DFT results

At the r2SCAN meta-GGA level, Sr$_{2}$YN$_{2}$ in P-3m1 shows a formation energy of -1.13 eV/atom.

At the r2SCAN meta-GGA level, MgZr4N6 in C2/m shows a formation energy of -1.71 eV/atom.

According to r²SCAN+rVV10, As$_{2}$S$_{3}$ in C2/c has a formation energy of -0.16 eV/atom. When As2S3 (α, orpiment, P21/c) is measured, the formation enthalpy is -85.8 kJ/mol, or -0.178 eV/atom (298.15 K).

At the r²SCAN+rVV10 level, KHg2NbMo2Te3Se3 in Cm shows a formation energy of -0.61 eV/atom.

According to r²SCAN+U, MgTi(BO$_{3}$)$_{2}$ in R-3 has a formation energy of -2.97 eV/atom.

At the r²SCAN+D4 level, Li$_{4}$H$_{2}$Te$_{3}$ in P-3m1 shows a formation energy of -0.65 eV/atom.

According to r²SCAN+U, MgWO$_{4}$ in C2/m has a formation energy of -2.57 eV/atom. In experiments on MgWO4 (P2/c), the formation enthalpy is -1518 kJ/mol.

At the r²SCAN+rVV10 level, Cu2ZnBr4 in I-42m shows a formation energy of -0.61 eV/atom.

According to r2SCAN meta-GGA, NaSbSe$_{2}$ in C2/c has a formation energy of -0.76 eV/atom.

According to r2SCAN meta-GGA, Cu$_{14}$CoGa$_{5}$S$_{20}$ in I-4 has a formation energy of -0.52 eV/atom.

At the r²SCAN+U level, GaMoO$_{4}$ in I4$_{1}$md shows a formation energy of -2.03 eV/atom.

According to r²SCAN+rVV10, PtGeS in Pca2$_{1}$ has a formation energy of -0.69 eV/atom.

At the r²SCAN+U level, Ag2BiNi3O8 in P4332 shows a formation energy of -0.78 eV/atom.

At the PBE0 level, CsRbSiO$_{3}$ in C2/m shows a formation energy of -2.33 eV/atom.

At the r²SCAN+U level, Sr$_{5}$Cu$_{6}$O$_{14}$ in P-1 shows a formation energy of -1.65 eV/atom.

According to r2SCAN meta-GGA, Li$_{2}$Ba$_{3}$Fe$_{4}$As$_{6}$ in Immm has a formation energy of -0.80 eV/atom.

According to r²SCAN+U, K$_{5}$CuO$_{2}$(O$_{2}$) in C2/c has a formation energy of -1.18 eV/atom.

At the HSE06+D3 level, P$_{4}$Se$_{5}$ in Pna2$_{1}$ shows a formation energy of -0.04 eV/atom.

At the r2SCAN meta-GGA level, Ba$_{3}$Ti$_{3}$O$_{6}$(BO$_{3}$)$_{2}$ in P-62m shows a formation energy of -3.21 eV/atom.

At the r2SCAN meta-GGA level, NaCaSi$_{4}$ in R-3m shows a formation energy of -0.18 eV/atom.

According to r²SCAN+D4, A7 P has a formation energy of 0.05 eV/atom. In experiments on P (red, triclinic), the formation enthalpy is -17.6 kJ/mol (298 K).

According to r²SCAN+U, PbMoO$_{4}$ in P2$_{1}$/c has a formation energy of -1.83 eV/atom. Experiment gives PbMoO4 (tetragonal, I41/a) a formation enthalpy of -1.812 eV/atom.

According to r2SCAN meta-GGA, In$_{2}$Ga$_{4}$O$_{9}$ in P-3c1 has a formation energy of -1.95 eV/atom.

According to r2SCAN meta-GGA, Cs4HgGa12Sb6P4 in I-43m has a formation energy of -0.38 eV/atom.

At the HSE06 hybrid DFT level, BeB$_{2}$ in F-43m shows a formation energy of -0.02 eV/atom. Experimentally, BeB2 (phase not stated) has a formation enthalpy of -15.5 kcal/mol (298 K).

At the r2SCAN meta-GGA level, Ca$_{3}$Pd in Pnma shows a formation energy of -0.42 eV/atom.

According to r2SCAN meta-GGA, In$_{4}$Se$_{3}$ in Pnnm has a formation energy of -0.57 eV/atom.

At the r²SCAN+rVV10 level, Si$_{3}$O$_{6}$I in R-3m shows a formation energy of -2.72 eV/atom.

At the r2SCAN meta-GGA level, Ge$_{2}$SiN$_{4}$ in P2$_{1}$/m shows a formation energy of -0.51 eV/atom.

According to r2SCAN meta-GGA, Be$_{2}$PtO$_{3}$ in P4$_{2}$/mmc has a formation energy of -2.02 eV/atom.

At the HSE06 hybrid DFT level, chalcopyrite ZnSiN$_{2}$ shows a formation energy of -0.87 eV/atom.

According to r²SCAN+rVV10, Ge$_{2}$AsSe$_{2}$ in R3m has a formation energy of -0.14 eV/atom.